{"compound": "Ti2VNi", "space_group": "P4/mmm", "method": "DFT-HSE06", "E_form [eV/atom]": -0.2}
{"compound": "CdWN2", "space_group": "No. 194", "method": "RPA@r2SCAN", "E_form [eV/atom]": -0.1}